First-principles data

At the r2SCAN meta-GGA level, MnPd6Sb2 (C2/m) shows a bulk resistivity times mean free path along the axis where the product is largest of 21.3 ×10⁻¹⁶ Ω m².
At the HSE06 hybrid DFT level, ordered Cs1.5K0.5CoBr4 (P-3m1) shows a calculated Eg of 4.21 eV.
At the r2SCAN meta-GGA level, Ga5InSn (P4/mmm) shows a g(EF) of 0.40 per eV per atom.
According to r2SCAN shifted to the HSE06 gap, Ba3Ir(CN)3 (P63/m) has an ordinary index no at 589 nm (E ⊥ c) of 3.27 and a refractive index for 589 nm light polarised parallel to the c-axis of 2.57.
According to r2SCAN meta-GGA, AsFLaRh (P4/nmm) has a bare conduction-electron plasma energy Ep of 1.88 eV, an unscreened plasma energy (minimum over polarisation directions) of 0.99 eV, a lowest plasmon energy of 13.81 eV, a solar energy absorption of an opaque layer of 57 %, a luminous transmittance of a 10 nm thick film of 30 % and a spectral width of the indefinite-permittivity range of 0.00 eV.
According to r2SCAN meta-GGA, AlCu2Hf (P63/mmc) has a V/N of 14.9 Å³ per atom.
According to r2SCAN meta-GGA, CaRhSn (P-62m) has a bulk resistivity times mean free path along the axis where the product is largest of 29.2 ×10⁻¹⁶ Ω m².
According to r2SCAN meta-GGA, RuY2 (I4/mcm) has an imaginary part of the dielectric constant due to interband transitions at 3 eV of 15 and an imaginary part of the dielectric constant due to interband transitions at 5 eV of 4.8.
According to r2SCAN+U, Ba2MnO6Ti (R-3m) has a K0 of 140 GPa.
At the r2SCAN meta-GGA level, GaMg3Pd (Pmmn) shows a V/N of 18.7 Å³ per atom.
At the r2SCAN meta-GGA level, Al3CuLa4 (P4/mmm) shows an aluminum 3p occupation number per atom of 1.9 and an EF-referenced center of mass of the occupied Al 3p partial DOS of -1.40 eV.
According to r2SCAN meta-GGA, Sc6TcTl2 (P-62m) has a Fermi-level density of states g(EF) in the presence of SOC of 0.90 per eV per atom.
According to r2SCAN meta-GGA, AsRu5Ta2 (Pbam) has a V/N of 14.5 Å³ per atom.
At the r2SCAN meta-GGA level, Pd3Ag (Imm2) shows a saturation magnetization of 0.13 T and a Fermi-level spin polarization of -43 %.
At the r2SCAN meta-GGA level, CoInPdZr (F-43m) shows a relative change in magnetic moment per unit volumetric strain, (dM/M)/(dV/V) of 0.63 and an inverse volume compressibility of 144 GPa.
At the r2SCAN+rVV10 level, C17H19IrOS (P-1) shows an iridium 5d occupation number per atom of 7.5, a barycentre of the filled part of the Ir 5d band referenced to the valence band edge Ev of -2.42 eV, a hydrogen 1s occupation number per atom of 0.7, a barycentre of the filled part of the H 1s band referenced to the valence band edge Ev of -5.96 eV, a carbon 2p occupation number per atom of 2.9 and a barycentre of the filled part of the C 2p band referenced to the valence band edge Ev of -5.59 eV.
According to r2SCAN shifted to the HSE06 gap, F2HgO2Pb2 (C2/m) has a principal index of refraction at λ = 589 nm with vibration direction 3° from c of 2.04, a b-axis refractive index at 589 nm of 2.11 and a refractive index at 589 nm nearly parallel to a* of 2.21.
At the r2SCAN meta-GGA level, Ba3Ti2S7 (I4/mmm) shows a shortest Ti–S bond length of 2.40 angstrom and a shortest Ba–S bond length of 3.16 angstrom.
At the r2SCAN meta-GGA level, Ag2BaMnS4 (I222) shows a relative change in magnetic moment per unit volumetric strain, (dM/M)/(dV/V) of 0.94 and an inverse volume compressibility of 46.4 GPa.
According to r2SCAN meta-GGA, CuPd2Zn (P4/mmm) has an absorptive part ε2 of the interband dielectric function averaged from 800 to 2500 nm of 31.
At the r2SCAN meta-GGA level, Sc2MgPd4Sn (R-3m) shows a Vzz at the Sc nucleus of -0.08 ×10²¹ V/m², an EFG asymmetry parameter η at the Sc site of 0.00, an absolute value of the nuclear quadrupole coupling constant of scandium of 0.435 MHz, a highest NQR transition frequency for Sc of 0.093 MHz, a Vzz at the Mg nucleus of 0.02 ×10²¹ V/m² and a Vzz at the Sn nucleus of 0.93 ×10²¹ V/m².
At the HSE06 hybrid DFT level, EuMgO6Si2 (C2/c) shows a calculated smallest direct gap of 2.90 eV.
According to r2SCAN meta-GGA, Mn2Ni9Sb (P4/mmm) has a V/N of 11.7 Å³ per atom.
According to r2SCAN meta-GGA, AgN7P4 (Pmn21) has a m*h,a of 3.3 m_e, a hole eff. mass (c direction) of 4.2 m_e and a b-axis hole effective mass of 6.0 m_e.